Simulation summary

When monoclinic Rb2SnMg2Te4 [C2/m, #12] is calculated with r²SCAN, the density is 4.275 g/cm3, the average nearest-neighbour interatomic distance is 3.028 Å, the lattice constant a is 17.21 Å, the b lattice parameter is 4.633 Å, the unit-cell parameter c is 8.751 Å and the angle between the a and c axes of the conventional cell is 109.1 °.
We ran PBEsol on tetragonal ordered Hg0.25Mg0.75S [P-4m2, #115] and found that its density is 3.591 g/cm3, its average nearest-neighbour interatomic distance is 2.458 Å, its lattice constant a is 4.060 Å, its unit-cell parameter c is 11.27 Å and its average nearest-neighbor distance at the 4-coordinate Mg site is 2.449 Å.
When rhombohedral MgHgZn3Se5 [R3m, #160] is calculated with HSE06, the density is 5.415 g/cm3, the average nearest-neighbour interatomic distance is 2.499 Å, the lattice constant a is 4.128 Å, the unit-cell parameter c is 50.87 Å and the average nearest-neighbor distance at the 4-coordinate Se site is 2.535 Å.
We ran r²SCAN on tetragonal La4P3Se [I4/mmm, #139] and found that its density is 5.393 g/cm3, its average nearest-neighbour interatomic distance is 3.007 Å, its lattice constant a is 6.074 Å, its unit-cell parameter c is 12.14 Å and its average nearest-neighbor distance at the 6-coordinate La site is 3.037 Å.